Simulation summary

Calculations on hexagonal CaNi$_5$ (space group P6/mmm) with SevenNet-0 (machine-learned potential) yield a cell volume per atom of 13.6 Å^3/atom.
With rev-vdW-DF2, we obtain for monoclinic HfTiTe$_4$ (space group C2/m) a cell volume per atom of 28.2 Å^3/atom.
With rVV10, we obtain for NbCoSe2 (space group P-4m2) (+1.2% biaxial strain in the (001) plane) a DOS near E$_F$ (about ±0.2 eV) of 0.771 states/eV per atom, a mean Fermi velocity ⟨v$_F$⟩ of 1.648 10⁵ m/s, a spin polarization ratio near the Fermi energy of 0.12 %, a maximum local spin moment of 0.732 Bohr magnetons, a magnetocrystalline anisotropy energy density (positive for an easy axis) of -0.321 MJ/m³ and an orbital moment of the most magnetic element of 0.029 Bohr magnetons.
With PET-OMat-S+D3(BJ) (machine-learned potential), we obtain for C5H8F4N2O (space group C2/c) (at 0.5 GPa) a lowest q = 0 optical phonon frequency ν$_{opt}$ (minus sign if imaginary) of 42.65 1/cm.
Calculations on C5H10N2O5 (space group C2/c) (at 1.5 GPa) with vdW-DF2 yield a calculated E$_g$ (direct) of 4.661 eV.
With r²SCAN, we obtain for Ga2AsP (space group Pmc21) a polycrystalline shear modulus in the Voigt-Reuss-Hill approximation of 51.95 GPa, a Young's modulus (Voigt–Reuss–Hill average) of 128.0 GPa, a Poisson's ratio (Hill) of 0.232, an empirical Vickers hardness estimate of 7.844 GPa and a longitudinal wave speed c$_L$ in a polycrystal of 5.600 km s⁻¹.
With GGA-PBEsol, we obtain for cubic Sr$_2$UCdO$_6$ (space group Fm-3m) a lattice parameter a of 8.511 angstrom, a mass per unit volume of 6.698 g cm⁻³ and a mean nearest-neighbour distance of 2.259 angstrom.
Calculations on monoclinic Y$_5$Mo$_2$O$_{12}$ (space group C2/m) (+3% uniaxial strain parallel to [100]) with rMS-RPBEl yield a calculated band gap of 0.32 eV.
With WC, we obtain for CaSn2S3 (space group P-3m1) (at 4.5 GPa) a calculated band gap of 0.31 eV.
With SevenNet-l3i5 (machine-learned potential), we obtain for orthorhombic Hf$_3$Co$_4$Ge$_4$ (space group Immm) a heat of formation of -0.61 eV per atom.
With PBEsol+DMFT, we obtain for trigonal Hf$_2$NbS$_5$Te (space group P3m1) a largest local d moment surviving at long times in the paramagnet of 0.278 Bohr magnetons, a largest instantaneous d-electron local moment of 1.698 Bohr magnetons and a quasiparticle mass enhancement factor m*/m$_b$ of 1.164.
With LDA, we obtain for tetragonal Pr$_2$ZrO$_2$ (space group I4/mmm) a spin polarization ratio near the Fermi energy of 59.20 % and a maximum local spin moment of 1.813 Bohr magnetons.